DFT results

At the r²SCAN level, an excess Ir atom in non-crystalline AlN (q = 0, mean over supercells) (remark: a learned potential made the glass) shows a Bader charge of Ir (at the start of migration) of -0.83 e, a net spin moment (at the start of migration) of 1 μB, a distance from Ir to its nearest atom (at the start of migration) of 2.02 Å and a strain energy of the glass (at the start of migration) of 3.30 eV. According to r2SCAN on r2SCAN+rVV10 geometries, a surface Ir atom (bonded to 9 Ir, and to Cl and W of the adsorbate; 0.1 Å above the adsorbate-free surface's top heavy atom; one of 2 alike) beside the adsorbed product of the step WCl4* → WCl3* + Cl* (earlier: WCl5 dissociates at its bond to Cl) on bare Ir(111) surface (adsorbed at an areal density of 0.98/nm²) (remark: the product may have lower forms) has a Bader charge of Ir (ground state) of 0.05 e, a Bader charge of Ir (with the core hole, counting its charge) of -0.11 e and a range of the initial-state Ir 4f7/2 shifts over the like atoms (highest less lowest) of 0.11 eV.